formula, symmetry, system, functional, remark, paramagnetic DMFT electronic thermal conductivity at 600 K [W m⁻¹ K⁻¹]
CaCo4Y, "F-43m, No. 216", -, r2SCAN+DMFT at 600 K with a fixed double counting, with mostly assumed scattering, 17.6
MnSb2Sr, "P4/nmm, No. 129", -, r2SCAN+DMFT at 600 K with a fixed double counting, with mostly assumed scattering, 30.8
tetragonal BMn2, "I4/mcm, No. 140", -, r2SCAN+DMFT at 600 K with a fixed double counting, with mostly assumed scattering, 35.8
Fe4Ni5, "I4/mmm, No. 139", "j: 0.3, double counting: fixed, bands: r2scan, kelvin: 600", r2SCAN+DMFT at 600 K with J = 0.3 eV and a fixed double counting, with mostly assumed scattering, 32.3
Mn3SnC, Pm-3m, "j: 0.3, double counting: fixed, bands: r2scan, kelvin: 600", r2SCAN+DMFT at 600 K with J = 0.3 eV and a fixed double counting, with mostly assumed scattering, 11.0
O13Sr5Ti5, "P4/m, No. 83", "double counting: fixed, bands: r2scan, kelvin: 600", r2SCAN+DMFT at 600 K with a fixed double counting, with mostly assumed scattering, 4.2
Fe2SiV, "Fm-3m, No. 225", -, r2SCAN+DMFT at 600 K with a fixed double counting, with mostly assumed scattering, 12.9